MnFe (space group P4/mmm) by TM (remark: doubtful) -> energy of mixing from Fe and Mn in the Fm-3m structure -29.42 meV/atom
CsBrF<sub>2</sub> (space group Pnnm, #58) by PBEsol -> bulk modulus 12 GPa
CoNi<sub>3</sub> (space group R-3m, #166), (0001) plane strained biaxially by +2.4%, remaining dimensions unchanged by MACE-MPA-0 (machine-learned potential) -> lowest optical phonon at the zone centre (negative if imaginary) 101.6 cm⁻¹
CaAuMnSi<sub>2</sub> (space group I-4m2, #119) by N12 -> formation energy -0.4 eV/atom
Pd<sub>5</sub>In (space group P-62m, #189) by MACE-MPA-0 (machine-learned potential) (remark: without LO-TO splitting) -> highest zone-center phonon frequency 187 cm-1
hydrogen (space group P6<sub>3</sub>/mmc, #194) by rVV10 (remark: doubtful: two programs disagree under rVV10) -> lowest optical phonon at the zone centre (negative if imaginary) -126.8 cm⁻¹
Ir<sub>2</sub>MgAl (space group P4/mmm, #123) by HSE03 -> elastic constant C13 121.9 GPa, elastic constant C33 309.8 GPa, elastic constant C44 128.2 GPa, Poisson's ratio (Hill average) 0.247, longitudinal speed of sound in a polycrystal 5.247 km/s, transverse speed of sound in a polycrystal 3.041 km/s
ZrCu2Sn (space group P63/mmc) by r2SCAN -> density of states within about 0.2 eV of the Fermi level 0.203 states/eV per atom
tetragonal hafnium(IV) oxide, (001) plane strained biaxially by -1.2% by HSE06+BSE -> refractive index at 589 nm with excitons 2.246; vs expt.: unstrained HfO2 (phase not stated): refractive index 1.95 (infrared)
Ba<sub>2</sub>Bi<sub>2</sub>O<sub>7</sub> (space group Imma, #74) by SevenNet-l3i5 (machine-learned potential) -> volume 17 Å³/atom
SrMg<sub>2</sub>Sb<sub>2</sub> (space group I4/mmm, #139) by PBEsol -> onset of strong absorption (10 per μm) 1.477 eV, reflectance at 589 nm 47.19 %, refractive index at 589 nm 4.584, extinction coefficient at 589 nm 1.882, refractive index at 193 nm 0.649, extinction coefficient at 193 nm 2.011
elemental fluorine (space group I4/m, #87), at 1 GPa by rVV10 -> lowest optical phonon at the zone centre (negative if imaginary) -79.42 cm⁻¹
ZrWV4 (space group F-43m) by MACE-MPA-0 (machine-learned potential) (remark: without LO-TO splitting) -> highest zone-center phonon frequency 280 cm-1
Sc<sub>5</sub>Ga<sub>3</sub>N<sub>8</sub> (space group Immm, #71) by PBEsol (remark: doubtful) -> static dielectric constant 138
La2Rh3Ge (space group R-3m) by r2SCAN -> density of states within about 0.2 eV of the Fermi level 0.471 states/eV per atom, Drude plasma energy (mean over directions) 4.431 eV, Drude plasma energy (in the basal plane) 3.966 eV, Drude plasma energy (along c) 5.238 eV, resistivity times mean free path, ρλ (mean over directions) 14.10 10⁻¹⁶ Ω m², resistivity times mean free path, ρλ (in the basal plane) 16.71 10⁻¹⁶ Ω m²
Ti<sub>2</sub>VSi<sub>2</sub>Ge (space group Cmmm, #65) by PBEsol+DMFT -> largest lasting moment of a d shell in the paramagnet 0.257 μB, largest instantaneous moment of a d shell 1.845 μB, mass enhancement of the quasiparticles 1.206
NaTlTe2 (space group R-3m) by PBEsol -> formation energy -0.3 eV/atom
K3H2F (space group Immm) by LDA -> hole mass (harmonic mean over directions) 1.545 m_e
Mg3Pt2In (space group P4/mmm) by HSE06 -> density of states within about 0.2 eV of the Fermi level 0.230 states/eV per atom
ScInAl<sub>2</sub>N<sub>4</sub> (space group R-3m, #166) by PBEsol -> elastic Debye temperature 787.8 K
CsRb<sub>2</sub>MgCl<sub>5</sub> (space group Immm, #71) by PBEsol -> bulk modulus 20 GPa
La<sub>2</sub>Al<sub>3</sub>Si (space group Pmm2, #25) by HISS -> calculated band gap 0.0 eV
V<sub>2</sub>Ni<sub>2</sub>PtPd (space group Pmm2, #25) by PBEsol -> longitudinal speed of sound in a polycrystal 5.736 km/s, transverse speed of sound in a polycrystal 2.961 km/s, elastic Debye temperature 424.4 K
TiAl3 (space group Pmmm) by PBEsol+DMFT -> largest lasting moment of a d shell in the paramagnet 0.178 μB, largest instantaneous moment of a d shell 1.659 μB, mass enhancement of the quasiparticles 1.135